First-principles data

formula; symmetry; system; method; remark; result
triclinic Cs₂Nb₂TeSSe₄; P1; -; DFT-LDA; -; density of states within about 0.2 eV of the Fermi energy 0.299 states/eV per atom
monoclinic VNO; P2₁/c; -; PET-OMAD-S (machine-learned potential); without LO-TO splitting; maximum zone-center phonon frequency (no LO-TO splitting) 772 cm^-1
cubic MgK₂ZnF₆; Fm3̄m; -; GAM; -; average electron effective mass 0.54 m0
hexagonal TiNiGe; P6̄m2; on the lattice of TiIrGe; HSE06 hybrid DFT; doubtful; highest spin moment of any atom 0.504 Bohr magnetons